Calculated properties

With DFT-r2SCAN, we obtain for Mn₉FeCo₈Al₁₈ [C2/m] (remark: the magnetic order is undecided) a total magnetic moment per atom of 0.61 Bohr magnetons per atom.